Simulation summary

The band of the bend of OH bonded to Si (mixed with the motion of the slab's own bonds; 4 modes per cell) on Si(100)-(2×1), with one OH and one H on each dimer, and every OH on the same side of the row (1.2 nm² cell) was studied in rev-vdW-DF2 (remark: not checked against measurements), where its infrared intensity (per cell, field normal to the surface) equals 79 km/mol.